## AgSSeY [Cmm2]
r2SCAN+D3(BJ)-ATM results
remark: without LO-TO splitting
highest zone-center phonon: 302 cm⁻¹

## Al2Ga3LuP6 [P3m1]
DFT-PBEsol results
remark: without LO-TO splitting
highest zone-center phonon: 450 cm⁻¹

## GaGeScZn [Pmmm]
DFT-PBEsol results
remark: without LO-TO splitting
highest zone-center phonon: 270 cm⁻¹

## Al3Cu4 [Immm]
DFT-PBEsol results
remark: without LO-TO splitting
highest zone-center phonon: 358 cm⁻¹

## Cd4MgSTe4 [R3m]
PET-MAD-S 1.6+D3(BJ) (machine-learned potential) results
remark: without LO-TO splitting
highest zone-center phonon: 290 cm⁻¹

## Rb4AuBr3 [Cmmm], on the lattice of Cs4AuBr3
DFT-HSE06 results
remark: without LO-TO splitting
highest zone-center phonon: 74 cm⁻¹

## Al3Ta2W [R-3m]
SevenNet-l3i5 (machine-learned potential) results
remark: without LO-TO splitting
highest zone-center phonon: 609 cm⁻¹

## HK [P63/mmc]
DFT-r2SCAN results
remark: without LO-TO splitting
highest zone-center phonon: 834 cm⁻¹